compound  space group  system  functional  DOS near E$_{F}$ (about ±0.4 eV) [states/eV per atom]
ZrN  P$\bar{3}$m1, #164  -  optB88-vdW  0.361
Pt$_{2}$Ni$_{2}$GeSi$_{3}$  P4mm, #99  Sb at the Si position (next to 4 Ge, 5 Ni and 1 Pt), biaxial ε$_{∥}$ = -2% on (001), doping level 1/12  r2SCAN  0.322